DFT results

- amorphous ZrO2 layer between Pt(111) electrodes, at interface 2: DFT (r2SCAN) (remark: one small model of the interface; the same calculation in HSE06 failed its lab check) electron barrier from the Fermi level to the oxide's CBM 2.60 eV
- stack of orthorhombic Hf0.5Zr0.5O2 between TiN(111) electrodes with 5.6 more O per nm², at interface 2: DFT (r2SCAN) (remark: one small model of the interface; the same calculation in HSE06 failed its lab check) electron barrier from the Fermi level to the oxide's CBM 0.75 eV
- TiN(111)/a-HfO2/TiN(111) sandwich structure with 5.2 additional oxygen atoms per square nanometre, at interface 1: LAK (remark: one small model of the interface; the same calculation in HSE06 failed its lab check) electron barrier from the Fermi level to the oxide's CBM 0.39 eV
- a-HfO2 dielectric layer contacted on both sides by Ti3AlC(001), at interface 1: DFT (PBEsol) (remark: one small model of the interface; the same calculation in HSE06 failed its lab check) electron barrier from the Fermi level to the oxide's CBM 0.75 eV
- stack of monoclinic ZrO2(010) between TiN(001) electrodes with 5.5 more O per nm², at interface 2: LAK (remark: one small model of the interface; the same calculation in HSE06 failed its lab check) electron barrier from the Fermi level to the oxide's CBM 1.55 eV
- amorphous HfO2 sandwiched between W(110) electrodes, with extra oxygen at an areal density of 6.2 atoms/nm², at interface 1: DFT (PBEsol) (remark: one small model of the interface; the same calculation in HSE06 failed its lab check) electron barrier from the Fermi level to the oxide's CBM 0.85 eV
- amorphous Al2O3 layer between Mo(110) electrodes, at interface 2: hybrid DFT (HSE06) (remark: one small model of the interface; this method failed its lab check) electron barrier from the Fermi level to the oxide's CBM 1.73 eV
- a stack of orthorhombic Hf0.5Zr0.5O2 between W(001) electrodes, interface 2: DFT (PBEsol) (remark: one small model of the interface; the same calculation in HSE06 failed its lab check) electron barrier from the Fermi level to the oxide's CBM 1.04 eV
- amorphous Al2O3 sandwiched between W(110) electrodes, with extra oxygen at an areal density of 6.2 atoms/nm², at interface 2: DFT (PBEsol) (remark: one small model of the interface; the same calculation in HSE06 failed its lab check) electron barrier from the Fermi level to the oxide's CBM 0.79 eV
- TaN(001)/a-HfO2/TaN(001) sandwich structure with 4.8 additional oxygen atoms per square nanometre, at interface 2: DFT (r2SCAN) (remark: one small model of the interface; the same calculation in HSE06 failed its lab check) electron barrier from the Fermi level to the oxide's CBM 1.14 eV